According to HSE06@PBE, CdZnW₂O₈ (space group No. 3) (+3% biaxial strain in the (010) plane) has a computed Eg (direct) of 4.748 eV.

At the PBE0@PBE level, Zn₈S₂Se₃Te₃ (space group No. 6) (-1.5% biaxial strain in the (001) plane) shows a computed E_gap of 1.98 eV.

At the GFN1-xTB (tight binding) level, wurtzite aluminum arsenide shows an elastic constant C44 of 22.04 GPa.

According to Stillinger-Weber (force field), Cd₅Hg₂SeTe₆ (space group No. 44) (remark: without LO-TO splitting) has a top zone-centre optical mode of 232 cm^-1.

According to PBEsol, Cu₃Ga (space group No. 221) (remark: without LO-TO splitting) has a top zone-centre optical mode of 235 cm^-1.

According to PBEsol, PtInAl (space group F-43m) (+1.2% biaxial strain in the (001) plane) has a density of states N(E) averaged over approximately EF ± 0.2 eV of 0.383 states/eV per atom, a ⟨vF⟩ of 10.76 10⁵ m/s, a strain energy Es of 2.458 meV per atom and a ⟨σ∥⟩ (tension positive) of 1.636 GPa.

At the PBEsol level, trinickel silicide (space group No. 225) shows a ⟨vF⟩ of 4.643 10⁵ m/s.

According to PBE, PbSiCSn (space group No. 25) has an average volume per atom of 23.6 Å³ per atom.

At the PET-OMAD-S (machine-learned potential) level, WO3 (space group Pm-3m) (-1% uniaxial strain along [110]) (remark: without LO-TO splitting) shows a top zone-centre optical mode of 597 cm^-1.

According to PET-OMAD-S+D3(BJ) (machine-learned potential), InGa₃SeS₃ (space group No. 156) has a bulk modulus of 40 GPa.

At the MACE-MPA-0 (machine-learned potential) level, Ag₂BiGaO₄ (space group No. 164) (remark: without LO-TO splitting) shows a top zone-centre optical mode of 565 cm^-1.

At the GLLB-SC level, Li₉P₂N (space group No. 166) (+1.5% biaxial strain in the (10-10) plane) (remark: doubtful) shows a me* of 0.45 mₑ.